Simulation summary

Task: estimate the DFT-r2SCAN result for In6BiSb2Se3 (C2/m) (remark: doubtful: the cell and its end members may not have kept one structure).
Answer: enthalpy of mixing ΔH_mix from the P4/mmm end members In2SbSe and In2BiSe 0.201 meV per atom